Calculated properties

## interstitial O near the interface of amorphous HfO2 on amorphous Al2O3, 3.2 Å into the amorphous HfO2 from interface 2, bonded to 1 Al + 1 Hf + 1 O at charge +2, bonded to 1 Al + 2 Hf at charge -2
TASK results
remark: one site in one model; one charge is only metastable; the glass itself may hold the carrier; includes a wider rearrangement of the stack; not converged with the cell's size; its depth differs with its charge; the same calculation in HSE06 missed its lab check
transition level above valence band of amorphous HfO2 (+2/+1): -0.27 eV